DFT results

Task: estimate the PET-OMat-S (machine-learned potential) result for TaNb3B2C2 [Cm].
Answer: ΔHf -0.3 eV/atom